DFT results

## half-Heusler TiCoAs in F-43m
PET-OMat-S+D3(BJ) (machine-learned potential) results
remark: without LO-TO splitting
top zone-centre optical mode: 296 cm^-1

## BaPdSiGe2 in Fmm2
HSE12+SOC results
density of states within about 0.4 eV of the Fermi energy: 0.296 states/eV per atom

## NbW2Mo9 in Immm, -0.75% biaxial strain in the (010) plane
PET-OMat-S (machine-learned potential) results
mean atomic volume: 15.9 A^3/atom

## Cu5AuIn2 in I4/mmm
optB88-vdW results
density of states within about 0.2 eV of the Fermi energy: 0.283 states/eV per atom

## Ag2Cu2TiS4 in I-42m
r2SCAN meta-GGA results
conduction-band effective mass: 1.19 mₑ

## AgScZr2 in P4mm
r2SCAN meta-GGA results
density of states within about 0.2 eV of the Fermi energy: 1.218 states/eV per atom
average v_F: 2.258 10⁵ m/s
ħω_p (directional average): 3.550 eV
Drude ħω_p (ab-plane component): 3.665 eV
ω_p ∥ c: 3.308 eV
product of resistivity and electron mean free path, averaged over directions: 12.44 10⁻¹⁶ Ω m²

## Ta3Mo3Al2C4 in P-3m1
PET-OMat-S (machine-learned potential) results
formation energy per atom: -0.35 eV atom⁻¹

## Na2Li2SrP2 in R-3m
MACE-MPA-0 (machine-learned potential) results
K_0: 42 GPa

## GeSiC in Imm2, uniaxial strain ε = +3% along [100]
GFN1-xTB (tight binding) results
remark: doubtful: so small a gap may close between the k-points
calculated E_g: 0.02 eV

## SrCd2O3 in Cmmm
DFT-LDA results
calculated E_g: 0.00 eV

## Pd3In2Ge in P6/mmm
GGA-PBEsol results
density of states within about 0.2 eV of the Fermi energy: 0.536 states/eV per atom
G_H: 37.46 GPa
modulus of elasticity (Hill average): 101.7 GPa
C11: 174.9 GPa
C12: 112.5 GPa
C13: 76.25 GPa

## In2Al2P3As in R3m
HSE06 hybrid DFT results
unit-cell parameter a: 4.052 Å
c lattice constant: 39.88 Å
density: 3.966 g cm⁻³
avg. NN distance r_NN: 2.443 Å
shortest center-to-vertex distance in the In coordination polyhedron: 2.514 Å
maximum first-shell bond length around indium: 2.618 Å

## Ir2CdGa in P4/mmm
MACE-MPA-0 (machine-learned potential) results
remark: doubtful: it relaxed to a cell whose proportions differ from the given one's by over 8%
softest optical mode frequency at q = 0 (negative if unstable): 71.62 cm^-1

## ordered In0.5Al0.5N in R-3m
PBEsol on HSE06 bands + SOC results
direction-averaged μ_e at 300 K: 1128 cm²/Vs
μ_e in the basal plane at 300 K: 1083 cm²/Vs
mobility of electrons parallel to the c axis at T = 300 K: 1218 cm²/Vs
electron mobility (strain-plane average, 300 K): 1150 cm²/Vs
electron mobility μ_e normal to the strain plane at 300 K: 1083 cm²/Vs
p-type carrier mobility at 300 K (orientational average): 74.88 cm²/Vs

## CrAg3S4 in P-43m
PET-OMat-S (machine-learned potential) results
remark: without LO-TO splitting
top zone-centre optical mode: 375 cm^-1

## ordered Cd0.5Hg0.5Se0.5S0.5 in Cc
HSE06 hybrid DFT results
formation energy per atom: -0.52 eV atom⁻¹

## Be2Zn3S4Se in I-4m2, applied [100]–[001] shear of +1.2%
evGW0@r2SCAN results
calculated direct gap E_g,dir: 4.326 eV

## Co2AgAl in P3m1, +1% uniaxial strain along [1-100]
r2SCAN meta-GGA results
mean atomic volume: 13.5 A^3/atom

## KScSe2 in R3m
GGA-PBEsol results
static relative permittivity: 15.3

## ordered Ga0.75Al0.25P0.75Sb0.25 in Amm2
GGA-PBEsol results
softest optical mode frequency at q = 0 (negative if unstable): 47.45 cm^-1

## ordered In0.25Al0.75As0.25Sb0.75 in R3m
PET-OMAD-S (machine-learned potential) results
formation energy per atom: -0.14 eV atom⁻¹

## ScGa4AlSb6 in P3m1
HSE06 hybrid DFT results
remark: doubtful: it includes the strain energy of another functional's geometry
formation energy per atom: -0.29 eV atom⁻¹

## SnZrCl6 in R-3, +1.6% uniaxial deformation along [0001], cell otherwise fixed
GGA-PBEsol results
remark: without LO-TO splitting
top zone-centre optical mode: 320 cm^-1

## BaGa2Al4 in Cmmm
PET-OMAD-S (machine-learned potential) results
K_0: 52 GPa